compound & space group & case & functional & largest lasting magnetic moment of any d shell in the paramagnetic regime [Bohr magnetons] & largest unscreened (instantaneous) d-shell local moment [Bohr magnetons] \\
\hline
F2 Mg1 Mn2 O8 P2 & P-1 & substitutional Sn on the P site (SnP), 1 in every 4 substituted & PBEsol+DMFT & 3.958 & 4.031 \\